rhombohedral YInTe$_{2}$ in No. 166, carriers: both by DFT-HSE06 → least vertical distance from the holes' band to the next, near its edge, in HSE06 1.40 eV